LaIn2S4 (Cmcm)
functional: r2SCAN meta-GGA
plasma frequency: 2.81 eV
rms Fermi velocity: 5.40 ×10⁵ m/s
resistivity times mean free path: 35.0 ×10⁻¹⁶ Ω m²
lowest plasma frequency: 0.86 eV
highest plasma frequency: 3.62 eV
resistivity times mean free path along best axis: 22.4 ×10⁻¹⁶ Ω m²

Ba2RhPd3Bi4 (P-4m2)
functional: r²SCAN+rVV10
reflectance (450 nm): 37 %
reflectance (550 nm): 36 %
reflectance (633 nm): 50 %
reflectance (650 nm): 52 %

TaFeTe5 (Cmcm, No. 63)
functional: HSE06 hybrid DFT
calculated band gap: 0.00 eV

GdCsSe2 (R-3m, No. 166)
functional: r²SCAN+rVV10
electron density of states mass: 0.97 m_e
effective density of conduction states at 300 K: 2.4e+19 per cm³
distance to the next conduction band of its spin: 0.27 eV
hole mass: 0.84 m_e
hole density of states mass: 1.6 m_e
effective density of valence states at 300 K: 5e+19 per cm³

W2NbMnLi4O12 (P1, No. 1)
functional: r²SCAN+U
mean Bader charge (Li): 0.91 e
mean Bader charge (Mn): 1.90 e
mean Bader charge (Nb): 2.87 e
mean Bader charge (W): 3.20 e
mean Bader charge (O): -1.23 e

C14H16N2O4 (Pc, No. 7)
functional: r²SCAN+rVV10
electrons per atom (filled shells, C 2p): 2.7
band centre from the valence band top (filled shells, C 2p): -4.45 eV
electrons per atom (filled shells, H 1s): 0.6
band centre from the valence band top (filled shells, H 1s): -5.11 eV
electrons per atom (filled shells, O 2p): 4.7
band centre from the valence band top (filled shells, O 2p): -3.04 eV

CaFeVP4O14 (P1, No. 1)
functional: r²SCAN+U
elastic constant (C24): 6.3 GPa
elastic constant (C25): 1.2 GPa
elastic constant (C26): 11.3 GPa
elastic constant (C34): 1.1 GPa
elastic constant (C35): 5.6 GPa
elastic constant (C36): 24.0 GPa

Ga2Au3Ba (Cmcm, No. 63)
functional: r2SCAN meta-GGA
plasma frequency: 3.61 eV
rms Fermi velocity: 4.82 ×10⁵ m/s
resistivity times mean free path: 20.8 ×10⁻¹⁶ Ω m²
lowest plasma frequency: 2.84 eV
highest plasma frequency: 4.14 eV
resistivity times mean free path along best axis: 16.1 ×10⁻¹⁶ Ω m²

BaCa2Ag3 (P4/mmm)
functional: r2SCAN meta-GGA
colour CIELAB (L*): 76
colour CIELAB (a*): 0.00
colour CIELAB (b*): -7
colour CIELAB (C*): 7

La6RhIr2Au (R3)
functional: r2SCAN meta-GGA
electrons per atom (filled shells, La 5d): 2.0
band centre from the Fermi level (filled shells, La 5d): -2.20 eV
electrons per atom (filled shells, La 4f): 0.2
band centre from the Fermi level (filled shells, La 4f): -2.20 eV
electrons per atom (filled shells, Rh 4d): 8.3
band centre from the Fermi level (filled shells, Rh 4d): -2.66 eV

Cr2InTe4 (Fd-3m, No. 227)
functional: r²SCAN+rVV10
bulk modulus: 53 GPa

ZnPtIrLa2 (P4/nmm, No. 129)
functional: r2SCAN meta-GGA
colour CIELAB (L*): 77
colour CIELAB (a*): 3
colour CIELAB (b*): 2
colour CIELAB (C*): 4

Mo2EuGe2N (P4/mmm, No. 123)
functional: r2SCAN meta-GGA
states at the Fermi level per eV per atom of its element (Eu 5d): 0.31
states at the Fermi level per eV per atom of its element (Eu 4f): 0.69
states at the Fermi level per eV per atom of its element (Mo 4d): 1.04
states at the Fermi level per eV per atom of its element (Ge 4s): 0.016
states at the Fermi level per eV per atom of its element (Ge 4p): 0.25
states at the Fermi level per eV per atom of its element (N 2p): 0.15

MnGa2TeO8 (Cmmm)
functional: r²SCAN+U
net magnetic moment: 0.00 μB/atom

PuHgCuO5 (C2/c, No. 15)
functional: r2SCAN meta-GGA
nearest neighbours (Pu–O): 1.87 Å
nearest neighbours (Cu–O): 1.90 Å
nearest neighbours (Hg–O): 2.02 Å

Sr3CoSb2O9 (C2/m)
functional: r²SCAN+U
hole mass (along b): 6.3 m_e
hole mass (at 27° from [10−1]): 10 m_e
hole mass (at 30° from [101]): 33 m_e